Calculations on tetragonal Ta₄Nb₃W (P4/mmm, #123) (uniaxial strain ε = -1.6% along [100]) with DFT (r2SCAN) yield a N(E) within ~0.2 eV of EF of 1.226 states/eV per atom, a total energy per atom referenced to zero strain of 1.966 meV atom⁻¹ and a longitudinal stress in uniaxial tension (+) or compression (−) of -2.331 GPa.